We ran DFT (r2SCAN) on the (111) facet of ZrTi3O8 in P2 and found that its surface energy σ is 1.20 J/m^2.
When Sr5Ca4MgTe10 in P2/m is calculated with Meep, on r2SCAN with the gap of HSE06, the polarization extinction ratio (PER) of the wire grid at 248 nm is 47.1 dB and the wire grid polarizer transmission (248 nm) is 40 %.
We ran DFT (r2SCAN) on SiPS in Pnma and found that its atomic volume is 21.5 Å^3/atom.
When Ni2In2GaSnO8 in Cm is calculated with DFT (r2SCAN), the atomic volume is 12.0 Å^3/atom.